Computed values

r2SCAN + transition-state theory with a kT/h prefactor predicts that a regular Si-N bond near the interface of Si3N4 on the polar faces of Al0.25Ga0.75N (1.1 Å into the amorphous Si3N4 from interface 2, the N face, (000-1), of Al0.25Ga0.75N against Si3N4, total charge 0, reaction: Si-N + HF → Si-F + H-N) (remark: one path at one site in one model; the bonds that change differ from those named; may include a change elsewhere in the stack; not checked against measurements) has a log10(k_forward [s⁻¹]), ZPE included, at 125 °C of -26.4, a log10(k_forward [s⁻¹]), ZPE included, at 400 °C of -10.1, a log10 of the ZPE-corrected reverse rate constant in s⁻¹ at 125 °C of -30.3 and a log10 of the ZPE-corrected reverse rate constant in s⁻¹ at 400 °C of -12.4. ωB97M-V//r2SCAN+rVV10 predicts that EtOH adsorbed on bare amorphous HfO2 (coverage 0.84 per nm², reacted: split into C2H5O (on Hf) and H (on O), 1 O-H bond opened) (remark: not checked against measurements; one small patch, and a learned potential made the glass; other products may be lower) has an E_ads for reactive adsorption from the gas phase (negative if exothermic) of -2.11 eV. B2GP-PLYP-D3(BJ)//ωB97X-D3(BJ) predicts that the gas-phase ion-pair formation e⁻ + MoO2(NH2)(iPr-amd) → MoO2(NH2)⁻ + iPr-amd⁺ (rearranged) + e⁻ (iPr-amd: N,N'-diisopropylacetamidinato) (remark: not checked against measurements) has a 0 K thermochemical limit for the reaction of 8.04 eV. collision-limit rate theory on ωB97M-V//ωB97X-D3(BJ) predicts that the gas-phase proton-transfer reaction Sc(OH)₂Br + H₂O → Sc(OH)₃ + HBr (remark: this method missed its lab check on rates; no saddle was found, and the real rate may be far lower; a structure keeps a stray imaginary mode) has a log10 of an upper bound on the high-pressure-limit rate coefficient in cm³ molecule⁻¹ s⁻¹ at 100 °C of -16.7, a log10 of an upper bound on the high-pressure-limit rate coefficient in cm³ molecule⁻¹ s⁻¹ at 200 °C of -15.1, a log10 of an upper bound on the high-pressure-limit rate coefficient in cm³ molecule⁻¹ s⁻¹ at 300 °C of -14.1 and a log10 of an upper bound on the high-pressure-limit rate coefficient in cm³ molecule⁻¹ s⁻¹ at 400 °C of -13.4. transition-state theory on r2SCAN+rVV10 gives the reaction Ni(CO)4 → Ni(CO)3* + CO (neutral ligand's displacement) on α-cristobalite SiO2(101) with 4.9 single silanols per nm² (1.63 nm² cell) (remark: not checked against measurements) a base-10 logarithm of the per-site rate (s⁻¹, per free site) of barrier crossing from the gas at 1 Torr and 100 °C of -8.9, a base-10 logarithm of the per-site rate (s⁻¹, per free site) of barrier crossing from the gas at 1 Torr and 200 °C of -6.5, a base-10 logarithm of the per-site rate (s⁻¹, per free site) of barrier crossing from the gas at 1 Torr and 300 °C of -4.8, a base-10 logarithm of the per-site rate (s⁻¹, per free site) of barrier crossing from the gas at 1 Torr and 400 °C of -3.7, a log10[k(100 °C)/s⁻¹], starting from the adsorbed state of -3.3 and a log10[k(200 °C)/s⁻¹], starting from the adsorbed state of 0.3. HSE06 on r2SCAN geometries gives the recoil ejection of H from the surface of H-terminated Si₀.₅Ge₀.₅(100)-(2×1), one H per dimer atom, with added O at 19.6 nm⁻² (kick along the outward normal to the H atom, which has 1 H-O bond to the surface and lies 0.63 Å below the highest atom, 1.22 nm² cell at 0 K) (remark: not checked against measurements) an unrelaxed removal energy of neutral H (all atoms fixed) of 5.39 eV. RPBE//rev-vdW-DF2 gives CHCCHC* dissociation to CCHCC* + H* at the (100) surface of iridium (remark: not checked against measurements) a ΔrE for separately adsorbed species of 0.42 eV. HSE06 ΔSCF on r2SCAN+rVV10 geometries predicts that a surface Al atom (bonded to 3 O, and to S of the adsorbate; 0.5 Å above the adsorbate-free surface's top heavy atom) beside intact adsorbed COS on Al₂O₃(0001) (α phase, clean surface) (coverage 0.73 per nm²) (remark: its lab check passed, but had no case like this) has an aluminum 2p3/2 core-electron binding energy shift (ΔCEBE) from the same level in the substrate of 0.55 eV. r2SCAN with HSE06 band edges gives the point defect Ca_W in tungsten trioxide (P2₁/c, no. 14) (with the pure elements as reservoirs) (remark: not checked against measurements) a ΔHf (EF = E_VBM + Eg/2) of 5.87 eV and a favoured charge state with the Fermi energy at the middle of the band gap of -2 e. HSE06 gives Bi on Si's site next to Pt on Si's site in diamond cubic Si (Fd-3m) (charge 0, spin 1/2, about Cs symmetry, nucleus: Si with 3 Si at 2.34 Å and 1 Bi at 2.63 Å, 4.43 Å from the atom with the most spin) (remark: the ground state is unsure; the isotropic part lacks core polarization) a ²⁹Si isotropic hyperfine coupling constant of -15.9 MHz and an axial spin-dipolar term b of the ²⁹Si A-tensor (A∥ = a_iso + 2b) of -7.34 MHz. harmonic transition-state theory on RPBE//rev-vdW-DF2 predicts that the reaction Rh(acac)(cod)* → Rh(cod)* + acac* on Rh(111) precovered with 5.1 O per nm² (1.57 nm² cell, acac: acetylacetonate, cod: 1,5-cyclooctadiene) (remark: DFT didn't follow the whole path; may be too fast, as any rise to the separated fragments isn't counted) has a log10 of the reactive sticking probability at 300 °C, assuming no blocking by the layer of -21.3. r2SCAN ΔSCF predicts that a metal with a share of the trapped electrons at an O vacancy holding one H (charge -1; with two electrons trapped on metals) in amorphous InGaZnO₄ generated with a cooling rate of 3 K/ps (remark: not checked against measurements; a learned potential made the glass; without the cell's charged background, about 0.2 eV higher per unit of positive charge; some sites may ionize in a larger cell; some sites include a lasting rearrangement of the glass; most sites are probably less stable than at charge +1) has a site-averaged Ga 2p CLS (24 Ga sites, site BE minus mean Ga BE in the defect-free film) of -0.51 eV, a minimum Ga 2p core-level shift (CLS) across 24 Ga sites, referenced to the mean Ga binding energy in the defect-free film of -0.95 eV, a highest gallium 2p binding-energy shift among the 24 sites occupied by gallium, with that element's mean in the defect-free film taken as zero of -0.15 eV, a site-averaged In 3d CLS (23 In sites, site BE minus mean In BE in the defect-free film) of -0.32 eV, a minimum In 3d core-level shift (CLS) across 23 In sites, referenced to the mean In binding energy in the defect-free film of -0.60 eV and a highest indium 3d binding-energy shift among the 23 sites occupied by indium, with that element's mean in the defect-free film taken as zero of 0.12 eV. optB88-vdW predicts that phosphorus (Cmce, no. 64) (black-phosphorus-type structure, axes a < c < b, in shear on (010) along [101], other stresses relaxed) has a shear component of the Cauchy stress at an imposed shear strain of 1.4% of 0.06 GPa, a shear component of the Cauchy stress at an imposed shear strain of 3.5% of 0.15 GPa, a shear component of the Cauchy stress at an imposed shear strain of 7% of 0.35 GPa, a shear component of the Cauchy stress at an imposed shear strain of 10.5% of 0.52 GPa, a shear component of the Cauchy stress at an imposed shear strain of 12.2% of 0.56 GPa and a shear component of the Cauchy stress at an imposed shear strain of 14% of 0.57 GPa. LC-ωPBE-D3(BJ)/SMD//B3LYP-D4 predicts that the aqueous cleavage of the Ti-N bond of Ti(OOH)(OH)2-NHTi(OH)3 (a cluster model of titanium nitride in peroxide) by HF (3 further explicit waters, etchant at 1 mol/L, a path on which the metal first binds the new group) (remark: this method missed its lab check; the change with temperature is unreliable; the metal has fewer neighbors than in many solids, so may react far more easily than its film; the metal may hold too few waters; ωB97M-V's barriers on metals are below measured ones; forms with a further bridge, which can be much lower, were left out) has a log10 of the reaction rate per bond in 1/s from the Eyring equation at 80 °C with 1 M etchant of 8.9. PW6B95-D3(BJ)//ωB97X-D3(BJ) gives the gas-phase silylation YCp3 + SiH4 → Y(SiH3)Cp2 + CpH (remark: not checked against measurements; the saddle lies below the separated products) an enthalpic barrier at 298 K from infinitely separated reactants along the singlet reaction path of 110.7 kJ mol⁻¹. PBEsol on HSE06 geometries gives the point defect Pd_Ga in alpha-gallium nitride (charge -1, spin 1, about Cs symmetry, nucleus: Ga with 4 N at 1.90 to 1.96 Å, 3.24 Å from the atom with the most spin, mean of 2 alike) (remark: the isotropic part lacks core polarization) a gallium-69 contact hyperfine constant of -14.9 MHz and a Ga-69 dipolar hyperfine constant A_dip (A∥ = A_iso + 2A_dip) of 0.62 MHz.